Simulation summary

* LuAgSn in P63mc, r2SCAN structure: DFT (r2SCAN) average Fermi velocity 6.25 ×10⁵ m/s
* H₃PO₄-assisted aqueous reaction Si(OSiH₃)(NH₂)₂-NHSiH₃ + H2O (Si–N cleavage, Si oxynitride cluster model), 3 additional explicit water molecules, 1 M etchant, associative mechanism: LC-ωPBE-D3(BJ)/SMD//B3LYP-D4 (remark: this method missed its lab check; no saddle was found, so a constrained structure stands in for it) Gibbs free energy of the first transition state (Si-O bond formation) relative to the separated reactants at 25 °C 23.4 kJ mol⁻¹
* second transition state in the aqueous cleavage of the Si-O bond of Si(OH)3-OSi(OH)3 (a cluster model of SiO2) by acid hydrolysis with H3O⁺, 4 further explicit waters, etchant at 1 mol/L, associative path; at this point: H transfer: B3LYP-D4/C-PCM distance between the central Si and the leaving O 1.849 Å, imaginary frequency magnitude 343 1/cm
* an isolated pair of neutral Co atoms, lowest electronic state found, relative to the separate atoms: scalar-relativistic MP2 (remark: not checked against measurements; far from CCSD(T), as second order isn't enough) E_int at R = 1.1 Å 32.32 eV, E_int at R = 1.2 Å 15.79 eV, E_int at R = 1.3 Å 5.874 eV, E_int at R = 1.4 Å 0.367 eV, E_int at R = 1.5 Å -2.810 eV, E_int at R = 1.6 Å -1.114 eV
* the reaction C2H2* → 2 CH* on Rh(111) precovered with 11.9 O per nm², 1.01 nm² cell: rev-vdW-DF2 (remark: this method missed its lab check on clean surfaces' barriers; the layer rearranges into a higher form than its reference, and a lower one may exist; any barrier to entering the layer is left out) Ea,app (from the gas-phase reactant) -0.11 eV
* the transition state of the gas-phase ligand exchange Nb((CH3)3CN)(N(CH3)2)3 + SiH2Cl2 → Nb((CH3)3CN)(N(CH3)2)2Cl + SiH2ClN(CH3)2, singlet path: ωB97X-D3(BJ) r(Nb–N) for the bond being broken 2.08 Å, bond order (Mayer) of the Nb–N bond undergoing cleavage 0.61, r(Si–Cl) for the bond being broken 2.06 Å, bond order (Mayer) of the Si–Cl bond undergoing cleavage 1.07, r_Nb–Cl (forming bond) 3.40 Å, MBO(Nb···Cl) for the bond being formed 0.12
* gas-phase reaction Hf(OMe)3(OiPr) → HfH(OMe)3 + Me2CO: transition-state theory on ωB97M-V//PBE0-D3(BJ) (remark: not checked against measurements; the saddle lies below the separated products) log10 k∞ (s⁻¹) at 200 °C -7.0, log10 k∞ (s⁻¹) at 300 °C -3.4, log10 k∞ (s⁻¹) at 400 °C -0.9
* AlN, Pb_{Al}, direction-averaged, defect charge +1, carrier-phonon scattering not included: PBEsol (partly with r2SCAN force constants) + T-matrix and Boltzmann transport (remark: the same calculation in r2SCAN missed its lab check on dopants that give free carriers; the defect's scattering is probably a little low; from a small supercell, whose images affect the defect strongly) phononic thermal conductivity at 300 K with 1 × 10¹⁷ defects per cubic centimeter 309 W/mK, κ_lat(300 K) at a defect concentration of 1×10¹⁸ cm⁻³ 288 W/mK, lattice thermal conductivity at 300 K for a defect concentration of 1 × 10¹⁹ cm⁻³ 225 W/mK, lattice heat conductivity for 1 × 10²⁰ defects per cubic centimetre at 300 K 107 W/mK, phonon thermal conductivity at 300 K and a defect density of 1 × 10²¹ cm⁻³ 26.2 W/mK
* ZrO₂:Er (Pca2₁, 18.8% cation-site substitution, 4.69% of O sites vacant for charge balance), zero stress, single Zr₂₆Er₆O₆₁ SQS, homogeneous polarization switching via the tetragonal phase: r2SCAN+rVV10 (remark: not checked against measurements; the polar phase is strongly distorted; a more distorted form of the stress-free polar phase is lower; the tetragonal structure is distorted; the reversed state isn't stable) energy barrier to attain the tetragonal phase 11.3 meV per formula unit
* Al(dmap)(CH3)2 adsorbed on Al-terminated θ-CuAl2(001), dmap: 1-dimethylamino-2-propoxide: rev-vdW-DF2 (remark: this method missed its lab check) adsorption energy ΔE_ads (exothermic negative) -1.66 eV, formation energy relative to Al(s), CH₄(g), H₂O(g), NH₃(g) and H₂(g) 2.56 eV
* CF₂/Ti(0001), clean surface, coverage 0.84 per nm², reacted: split into C (on Ti) and 2 × F (on Ti), 2 C-F bonds opened: vdW-DF2 (remark: the same calculation in r2SCAN+rVV10 missed its lab check; other products may be lower) E_ads for reactive adsorption from the gas phase (negative if exothermic) -9.43 eV
* amorphous InGaZnO₄, Ga atom (bonded to 5 O; to 6 O without the defect; 3.65 Å from the defect) at an O vacancy holding two H (charge 0; as two H on metals; the missing O was bonded to 1 Ga and 3 Zn; nearest metals Zn at 1.7 Å, Zn at 1.9 Å, Zn at 2.5 Å, Ga at 3.1 Å and In at 3.4 Å): LAK on r2SCAN geometries (remark: such values missed their lab check; a learned potential made the glass) ⁷¹Ga quadrupolar coupling constant C_Q 15.1 MHz
* ferroelectric t-PbTiO₃(001) (P4mm) between (001)-oriented platinum plates with no voltage across them, 21 cation planes thick, ending in PbO, fcc Pt strained to fit the film, abrupt single-domain model, planes counted from the interface that the polarization points away from: r2SCAN+rVV10 (remark: not checked against measurements) cation–anion polar displacement along the film normal in cation plane 1 0.47 Å, cation–anion polar displacement along the film normal in cation plane 2 0.32 Å, cation–anion polar displacement along the film normal in cation plane 3 0.45 Å, cation–anion polar displacement along the film normal in cation plane 4 0.33 Å, cation–anion polar displacement along the film normal in cation plane 5 0.45 Å, cation–anion polar displacement along the film normal in cation plane 6 0.33 Å
* Mo₃Si in #223, 0.2 at.% Mo-rich: PBEsol + transition-state theory with r2SCAN vibrations (remark: the same calculation in r2SCAN missed its lab check on diffusion in compounds; a lower path may exist) activation energy for net-transport (not tracer) diffusion of Si at 300 °C 5.54 eV, log10 D_Si (cm²/s) at 100 °C, net transport, not tracer -77.9, log10 D_Si (cm²/s) at 300 °C, net transport, not tracer -51.7, log10 D_Si (cm²/s) at 400 °C, net transport, not tracer -44.5
* methylated a-SiO₂ representing SiOCH, with surface densities of 2.8 nm⁻² for Si-CH₃ and 1.4 nm⁻² for OH, tris(acetylacetonato)ruthenium adsorbed on a full inhibitor layer of bis(dimethylamino)dimethylsilane (bound by SiMe2(NMe2)2 + H* → SiC4H12N* + C2H7N; 0.7 per nm²), lateral cell area 1.45 nm², under 10 Pa of gas: transition-state theory on r2SCAN+rVV10 (remark: not checked against measurements; crowded by its periodic images; one patch of a glass that a learned potential made; the slab may have a lower form; with estimated vibrations) base-10 logarithm of the equilibrium fractional coverage of the intact adsorbate at 250 °C, without reactions -6.2
* GaAs in #216, Mg substituting for Ga at the Ga-core Lomer edge dislocation, Burgers vector 1/2⟨110⟩, line along ⟨110⟩, glide plane (001), core structure: 5/7 ring, one defect per 16.0 Å of line: DFT (r2SCAN) (remark: the crystal between the cell's cores is strongly sheared) dNN(Mg) at the dislocation core, q = -1 2.63 Å, q_Löwdin(Mg) at the dislocation core, defect charge q = -1 1.40 e, distance of the lowest-energy site from the dislocation core centre, charge state -1 4.2 Å, excess Voronoi volume of its most stable site in the clean dislocation core, for charge state -1 11.0 %